| compound | symmetry | case | functional | remark | result |
|---|---|---|---|---|---|
| TiNbCo4 | Pmma | - | r²SCAN | doubtful | calculated band-gap energy 0.0 eV |
| rhombohedral GaBPAs | R3m, no. 160 | - | optB88-vdW | - | E_f -0.1 eV/atom |
| orthorhombic CH4N2Se | Pmc21, no. 26 | in the CH4N2S lattice | HSE06+D3 | doubtful: a control may not isolate what it is meant to, or may not be quite as described | effective mass of electrons 1.32 m₀ |
| tetragonal NpAsTe | P4/nmm, no. 129 | +3% axial strain in the [001] direction | r2SCAN+SOC | - | density of states within about 0.2 eV of the Fermi energy 0.946 states/eV per atom; largest on-site spin moment 3.478 μ_B; maximum absolute local orbital moment 2.098 μ_B |
| monoclinic CoAu2CuGe2 | C2/m, no. 12 | in the CoAu2CuSn2 lattice | SOGGA | - | density of states within about 0.4 eV of the Fermi energy 0.715 states/eV per atom; largest on-site spin moment 1.127 μ_B |
| rhombohedral Na4BaAs2 | R-3m, no. 166 | (10-10) plane strained biaxially by +3%, remaining dimensions unchanged | HSE12 | - | calculated band-gap energy 1.2 eV |
| cubic Rb2AgRhF6 | Fm-3m, no. 225 | - | PET-MAD-S 1.6+D3(BJ) (machine-learned potential) | - | cell volume per atom 16 Å^3/atom |
| triclinic SrCaIrAuIn4 | P1, no. 1 | (001) plane strained biaxially by +2%, remaining dimensions unchanged | HSE12 | - | density of states within about 0.4 eV of the Fermi energy 0.365 states/eV per atom |